Crystal & Space group & Case & Functional & net magnetization [μB/atom] \\
\hline
titanium dichloride (TiCl2) & Fm-3m, no. 225 & - & HSE06+D3(BJ) & 0.67 \\
HfNiGe & F-43m, no. 216 & in the unit cell of TiNiGe & vdW-DF2 & 0.00 \\